First-principles data

Calculations on orthorhombic ZrAuAl$_2$ (space group #63) with DFT-r2SCAN (remark: metallic, and in good metals electrons carry most of the heat) yield a K/μ of 2.36, a longitudinal sound velocity v$_L$ of 5.05 km/s, a shear wave velocity of 2.63 km/s, a mean acoustic wave velocity of 2.94 km/s, a Θ$_D$ of 336 K and a lower limit of lattice thermal conductivity of 0.84 W/mK. With DFT-r2SCAN, we obtain for tetragonal ScVFe$_2$ (space group #123) (remark: metallic, and in good metals electrons carry most of the heat) a K/μ of 1.71, a longitudinal sound velocity v$_L$ of 5.36 km/s, a shear wave velocity of 3.07 km/s, a mean acoustic wave velocity of 3.41 km/s, a Θ$_D$ of 416 K and a lower limit of lattice thermal conductivity of 1.1 W/mK. With DFT-r2SCAN, we obtain for orthorhombic YSc$_5$In$_6$ (space group #71) (remark: metallic, and in good metals electrons carry most of the heat) a K/μ of 1.87, a longitudinal sound velocity v$_L$ of 4.43 km/s, a shear wave velocity of 2.48 km/s, a mean acoustic wave velocity of 2.76 km/s, a Θ$_D$ of 289 K and a lower limit of lattice thermal conductivity of 0.65 W/mK. Calculations on orthorhombic ScRuCuZn (space group #47) with DFT-r2SCAN (remark: metallic, and in good metals electrons carry most of the heat) yield a K/μ of 2.43, a longitudinal sound velocity v$_L$ of 5.30 km/s, a shear wave velocity of 2.73 km/s, a mean acoustic wave velocity of 3.06 km/s, a Θ$_D$ of 374 K and a lower limit of lattice thermal conductivity of 1.0 W/mK.